1. pristine monoclinic HfO₂(1̄11), C atom (in C5H7O2; bonded to O and 2 C; one of 2 alike) of reacted acetylacetone (enol) (split into C5H7O2 (on Hf) and H (on O)), surface concentration Γ = 0.76 nm⁻²: r2SCAN+rVV10 (remark: other products may be lower) d_C-O 1.28 Å, shortest C–C bond length 1.40 Å, upper end of the C–C bond-length range 1.50 Å, height above the topmost non-hydrogen atom of the adsorbate-free surface 2.0 Å